Computed values

- rhombohedral PbTa2V2O11 (R-3m): r²SCAN heat of formation -2.69 eV per atom
- rhombohedral AlNbC2 (R-3m): vdW-DF-cx (remark: doubtful: it includes the strain energy of another functional's geometry) heat of formation -0.12 eV per atom
- monoclinic Li6LaCeBi4 (C2/m): GGA-PBEsol heat of formation -0.71 eV per atom
- orthorhombic Ag2In2GaSn3 (C222): r²SCAN+SOC heat of formation 0.17 eV per atom
- orthorhombic TlI3 (thallium(I) triiodide) (Pnma): SevenNet-l3i5 (machine-learned potential) heat of formation -0.48 eV per atom
- monoclinic Y4CoAg (C2/c): MACE-MPA-0 (machine-learned potential) heat of formation -0.18 eV per atom
- orthorhombic Nb6AlSi2C3 (Cmcm): GGA-PBEsol heat of formation -0.63 eV per atom
- orthorhombic Si13C (Imm2): mBEEF heat of formation 0.09 eV per atom